DFT results

gaseous Ti(NMe2)(OH)2, name: (dimethylamido)dihydroxotitanium | PBE0-D3(BJ)//ωB97X-D3(BJ) (remark: not checked against measurements; a ground state's spin is unsure) | adiabatic electron affinity: -0.05 eV | anion vertical detachment energy: 0.45 eV
dissociation of adsorbed AlH(CH3)2 into adsorbed AlH(CH3) and CH3 on Al-terminated θ-CuAl2(001) with 6.8 preadsorbed CH3 per nm², cell cross-section 1.46 nm^2 | rev-vdW-DF2 (remark: this method puts whole depositions too far uphill; the surface itself rearranges; the layer rearranges into a higher form than its reference, and a lower one may exist) | reaction energy (each species adsorbed separately): 0.19 eV
O2 adsorbed on Si-terminated ZrSi2(021) (axes c < a < b) | RPBE//rev-vdW-DF2 (remark: the same calculation in rev-vdW-DF2 missed its lab check on binding energies; some starts fell apart, so it may be short-lived) | harmonic free energy of adsorption at 10 Pa (200 °C): -1.01 eV | harmonic free energy of adsorption at 10 Pa (300 °C): -0.77 eV | harmonic free energy of adsorption at 10 Pa (400 °C): -0.53 eV
low quartz (silicon(IV) oxide), Ge(Si)-O(i) pair, charge +2, spin 1, about C1 symmetry, nucleus: Ge with 4 O at 1.69 to 1.91 Å, part of the defect, 3.3 Å from the atom with the most spin | HSE (remark: the isotropic part lacks core polarization) | principal ⁷³Ge hyperfine value (smallest in size): 0.10 MHz | principal ⁷³Ge hyperfine value (middle in size): 0.30 MHz | principal ⁷³Ge hyperfine value (largest in size): 0.32 MHz
Rh(chd) adsorbed on Rh(211), chd: 1,3-cyclohexadiene | RPBE//rev-vdW-DF2 (remark: the same calculation in rev-vdW-DF2 missed its lab check) | formation energy (against Rh(s), CH4(g) and H2(g)): 6.22 eV
3C-SiC in F-43m, Nb on C's site | HSE (remark: less sure for a partly filled d or f shell; a charge may not be stable) | transition level above valence band (+3/+2): 0.58 eV | transition level below conduction band (+3/+2): 1.65 eV | transition level above valence band (+2/+1): 0.73 eV | transition level below conduction band (+2/+1): 1.50 eV
SiO2/4H-SiC (polar faces, model 3), O atom (bonded to 2 Si at 1.62 to 1.63 Å with an angle of 125°; 5.0 Å into the amorphous SiO2 from the interface at the Si face (0001) of 4H-SiC) in a stack | HSE (remark: one small model of the interface) | intrinsic-atomic-orbital (IAO) charge of O (ground state): -0.93 e
hydroxylated monoclinic ZrO2(-111) facet bearing 4.5 bridging OH groups per square nanometer, tricarbonyl(1,3-cyclohexadiene)ruthenium adsorbed, simulation cell cross-section 1.33 nm² | r²SCAN+rVV10 (remark: not checked against measurements) | molecular adsorption energy (negative if bound): -0.89 eV
TiSi2(111) (Strukturbericht C54, Si termination) with Sn on one top-plane Si site, axes chosen so that a < b < c | r²SCAN+rVV10 on rescaled rev-vdW-DF2 geometries (remark: the same calculation in rev-vdW-DF2 missed its lab check on pure metals; the clean surface is partly reconstructed) | substitution energy (Sn taken from solid α-Sn, Si returned to solid Si): -0.21 eV | segregation energy (from the like site 4.4 Å deep, negative if this site is favored): -1.56 eV
[Ru(HPO4)(H2O)5]+ (solvent: water), octahedral, doublet, ligand bound by 1 phosphoryl O, protonated at phosphoryl O; ligand, in any protonation state: phosphate | ωB97M-V/SMD//B3LYP-D4 with no outer waters | intrinsic atomic orbital charge on Ru: 1.39 e | intrinsic atomic orbital charge on the HPO4 ligand: -1.32 e | mean intrinsic atomic orbital charge per water ligand: 0.19 e | intrinsic atomic orbital charge on the most positive H: 0.451 e | spin population on Ru: 0.90
borosilicate glass with a 4:15 molar ratio of boron to silicon (model composition Si30B8O72), reaction B-O + NH3 → B-NH2 + H-O of one molecule with one B-O bond, one typical site, d(B–O) = 1.36 Å, ∠B–O–Si = 145°, attacked B coordination 3 O, leaving O coordination 1 B + 1 Si | r²SCAN+rVV10 (remark: not checked against measurements; the glass is a bond-switching model; other bonds change too) | energy of the molecule beside the bond before it reacts (relative to the free gas and the empty glass): -1.03 eV
clean TiN (100) facet, reaction Mo(NtBu)2(NMe2)2 → Mo(NtBu)2(NMe2)* + NMe2* (Mo(NtBu)2(NMe2)2 = bis(tert-butylimido)bis(dimethylamido)molybdenum), 1.78 nm² surface unit cell, gas-phase pressure of 10 Pa | transition-state theory on rev-vdW-DF2//r²SCAN+rVV10 (remark: this method missed its lab check on sticking probabilities; the product can fall back, so it assumes a further step that takes 1 s) | log10 of the net rate per site in s⁻¹, ignoring competing reactions (150 °C): -1.8 | log10 of the net rate per site in s⁻¹, ignoring competing reactions (250 °C): 0.3 | log10 of the net rate per site in s⁻¹, ignoring competing reactions (350 °C): 0.6 | log10 of the net rate per site in s⁻¹, ignoring competing reactions (450 °C): 0.8